Simulation summary

r2SCAN predicts that Ba2ZnN2 (space group #139) has an aa component of the lattice thermal conductivity tensor at 300 K (BTE with r2SCAN force constants) of 2.65 W/m-K, a component of the lattice thermal conductivity tensor along b at 300 K (DFT-r2SCAN, BTE) of 2.65 W/m-K, a lattice thermal conductivity along [001] at 300 K obtained by solving the BTE with r2SCAN force constants of 3.27 W/m-K, a phonon mean free path at 50% cumulative lattice thermal conductivity at 300 K (BTE, r2SCAN) of 8.0 nm, a direction-averaged phonon thermal conductivity of the isotopically pure crystal at 300 K from the Boltzmann transport equation with r2SCAN of 2.88 W/m-K and a τ_4ph⁻¹/τ_tot⁻¹ for heat-carrying modes (r2SCAN-BTE, T = 300 K) of 14.8 %.
HSE06 predicts that Ga2SiO4F2 (space group #62) has a computed bandgap of 6.09 eV.